First-principles data

Within hybrid DFT (HSE06), a sheet of BiSbIBr5 is found to have a theoretical energy gap of 3.17 eV.
The neutral point defect V_P (site 3 of 4) in Al2Ga3P4As (Cm, monoclinic) (30 atoms per supercell, pure elements as reference) was studied in DFT (PBEsol), where its defect formation energy equals 3.97 eV.
the (110) zinc-blende BP surface (F-43m, cubic) (thickness t = 11.2 Å) was studied in HSE06@PBE, where its EA equals 4.97 eV.
Within DFT-LDA, the (11-20) GeSi3C3Sn surface (R3m, rhombohedral) (thickness t = 5.0 Å) (remark: doubtful: it includes the strain energy of another functional's geometry) is found to have a surface formation energy of 1.50 J/m2.